Calculated properties

PbSn(BO3)2 (R-3) / HSE06 hybrid DFT / total magnetic moment per atom 0.00 μB/atom
β-Ge3N4 (P63/m) / DFT (PBEsol) / total magnetic moment per atom 0.00 μB/atom
MoGe2 (molybdenum digermanide) (P6_222) / r2SCAN meta-GGA / total magnetic moment per atom 0.00 μB/atom
HgZn2Te3 (Cc) / HSE06 hybrid DFT / total magnetic moment per atom 0.00 μB/atom
AgZn2GaSe4 (I-42m) / r2SCAN meta-GGA / total magnetic moment per atom 0.00 μB/atom
Sc4S (R-3m) / r2SCAN meta-GGA (remark: the magnetic order is undecided) / total magnetic moment per atom 0.00 μB/atom
Cu3In2GaSe6 (C2) / r2SCAN meta-GGA / total magnetic moment per atom 0.00 μB/atom
PbSnTeSe (R3m) / HSE06+D3 / total magnetic moment per atom 0.00 μB/atom
L12 titanium trialuminide / r2SCAN meta-GGA / total magnetic moment per atom 0.00 μB/atom
CaLa4Mo2O12 (C2/m) / r2SCAN+U / total magnetic moment per atom 0.00 μB/atom
βII-lithium orthovanadate / HSE06 hybrid DFT / total magnetic moment per atom 0.00 μB/atom
K3Cu(CN)4 (potassium tetracyanocuprate(I)) (R3c) / r2SCAN+rVV10 / total magnetic moment per atom 0.00 μB/atom